amorphous InGaZnO4 of low density (5.24 g/cm³), O atom (bonded to 3 In and 1 Ga; 3.23 Å from the defect) at an O vacancy holding one H (charge -1; as H on metal; the missing O was bonded to 2 Ga and 1 Zn; nearest metals Zn at 1.5 Å, Ga at 1.7 Å, Ga at 2.1 Å, In at 3.3 Å and In at 3.8 Å)
functional: HSE06 on r2SCAN geometries
remark: such values missed their lab check; a learned potential made the glass; metals trap two of the electrons, and in HSE06 such forms are almost never as stable as charge +1
¹⁷O quadrupolar coupling constant C_Q: 2.21 MHz